Calculated properties

r2SCAN+rVV10 gives ScNbC2 (scandium niobium carbide) (space group R-3m, no. 166) a volume of 11.7 Å³/atom.